Task: estimate the DFT-HSE06 result for Ga₂Si₂O₇ (110) (C2/m) (14.5 Å thick).
Answer: surface energy γ 0.5 J m⁻²

Q: What does HSE12s give for Rh₂Pt (100) (Pnma) (5.4 Å thick) (remark: doubtful: it includes the strain energy of another functional's geometry)?
A: The surface energy γ is 2.6 J m⁻².

Q: What does HSEsol give for Fe₂PdNi (100) (I4/mmm) (3.6 Å thick) (remark: doubtful: it includes the strain energy of another functional's geometry)?
A: The surface energy γ is 2.0 J m⁻².

Task: estimate the PET-OMat-S (machine-learned potential) result for Sc₂Ni₂Si (100) (Immm) (5.8 Å thick).
Answer: surface energy γ 1.6 J m⁻²

Task: estimate the DFT-r2SCAN result for TaAu₅ (110) (P4/mmm) (4.1 Å thick).
Answer: surface energy γ 1.4 J m⁻²

Q: What does HISS+SOC give for RuRh₂Pt (100) (I4/mmm) (5.7 Å thick) (remark: doubtful: it includes the strain energy of another functional's geometry)?
A: The surface energy γ is 2.9 J m⁻².

Q: What does DFT-PBEsol give for the (001) surface of Pt2Cu (Pnma) (8.1 Å film)?
A: The surface energy γ is 2.0 J m⁻².

Task: estimate the DFT-HSE06 result for CsYHgSe₃ (110) (Cmcm) (12.2 Å thick).
Answer: surface energy γ 0.3 J m⁻²

Task: estimate the vdW-DF3-opt2 result for the (101) surface of RhPt2Zn3 (P4/mmm) (11.4 Å film) (remark: doubtful: it includes the strain energy of another functional's geometry).
Answer: surface energy γ 2.0 J m⁻²

Task: estimate the PET-MAD-S 1.6 (machine-learned potential) result for Tl₂SeI₄ (101) (I4/mmm) (5.9 Å thick).
Answer: surface energy γ 0.1 J m⁻²

Q: What does BEEF-vdW give for Co₂PtNi₈ (001) (C2/m) (16.1 Å thick) (remark: doubtful: it includes the strain energy of another functional's geometry)?
A: The surface energy γ is 2.4 J m⁻².

Q: What does DFT-HSE06 give for ZrTi₃Nb₃ (100) (P2₁/m) (13.3 Å thick) (remark: doubtful: it includes the strain energy of another functional's geometry)?
A: The surface energy γ is 2.1 J m⁻².

Task: estimate the DFT-PBEsol result for the (10-10) surface of ZrCu2Sn (P63/mmc) (7.4 Å film).
Answer: surface energy γ 1.9 J m⁻²

Q: What does mBEEF give for the (100) surface of Ag2AlBSe4 (I-4) (5.8 Å film) (remark: doubtful: it includes the strain energy of another functional's geometry)?
A: The surface energy γ is 0.4 J m⁻².

Q: What does DFT-PBEsol give for Ag₂Cr₂SiS₆ (010) (C2/m) (10.2 Å thick) (remark: not the ground state)?
A: The surface energy γ is 0.7 J m⁻².

Q: What does DFT-HSE06 give for the (110) surface of MgRuRhSi (F-43m) (12.6 Å film) (remark: doubtful: it includes the strain energy of another functional's geometry)?
A: The surface energy γ is 2.0 J m⁻².

Task: estimate the HSE12s result for MgInAl (100) (P4/nmm) (6.2 Å thick) (remark: doubtful: it includes the strain energy of another functional's geometry).
Answer: surface energy γ 0.6 J m⁻²

Q: What does SOGGA give for the (11-20) surface of HfTiN (P3m1) (6.2 Å film) (remark: doubtful: it includes the strain energy of another functional's geometry)?
A: The surface energy γ is 2.6 J m⁻².

Q: What does DFT-PBEsol give for the (100) surface of PdAu2In (I-4m2) (4.1 Å film)?
A: The surface energy γ is 1.2 J m⁻².

Q: What does SevenNet-0 (machine-learned potential) give for the (001) surface of Y2OS2 (P21/c) (10.1 Å film)?
A: The surface energy γ is 0.8 J m⁻².

Q: What does vdW-DF-cx give for the (010) surface of KBr2 (C2/m) (7.4 Å film) (remark: doubtful: it includes the strain energy of another functional's geometry)?
A: The surface energy γ is 0.2 J m⁻².

Q: What does SevenNet-l3i5 (machine-learned potential) give for Co₂AgAl₃ (110) (P4/mmm) (6.0 Å thick)?
A: The surface energy γ is 1.4 J m⁻².

Task: estimate the WC result for Ba₂Pt₆AlP (11-20) (R-3m) (6.5 Å thick) (remark: doubtful: it includes the strain energy of another functional's geometry).
Answer: surface energy γ 1.2 J m⁻²

Q: What does DFT-r2SCAN give for Ti₂Fe (001) (I4/mmm) (9.4 Å thick) (remark: doubtful)?
A: The surface energy γ is 1.7 J m⁻².

Q: What does PET-OMAD-S (machine-learned potential) give for Ag₃CuIn₃ (0001) (P6₃/mmc) (11.2 Å thick)?
A: The surface energy γ is 0.9 J m⁻².

Task: estimate the sX-LDA result for Cu₂SiO₃ (110) (Cmc2₁) (4.7 Å thick) (remark: doubtful: it includes the strain energy of another functional's geometry).
Answer: surface energy γ 0.7 J m⁻²

Task: estimate the DFT-PBEsol result for the (100) surface of ScAsTe (P4/nmm) (7.8 Å film).
Answer: surface energy γ 1.0 J m⁻²

Q: What does HSE03 give for the (110) surface of Nb2WMo6 (C2/m) (8.4 Å film) (remark: doubtful: it includes the strain energy of another functional's geometry)?
A: The surface energy γ is 3.4 J m⁻².

Q: What does DFT-r2SCAN give for ScAl₂ (11-20) (P6/mmm) (8.9 Å thick)?
A: The surface energy γ is 1.4 J m⁻².

Task: estimate the MACE-MPA-0 (machine-learned potential) result for the (100) surface of ZrNbNO3 (P21) (5.0 Å film).
Answer: surface energy γ 1.1 J m⁻²

Task: estimate the DFT (LDA) result for the (10-10) surface of Y4PdZn2Al (R-3m) (7.2 Å film) (remark: doubtful: it includes the strain energy of another functional's geometry).
Answer: surface energy γ 1.5 J m⁻²

Q: What does r2SCAN+D3(BJ) give for MgHgTe₂ (110) (I-42d) (13.7 Å thick)?
A: The surface energy γ is 0.4 J m⁻².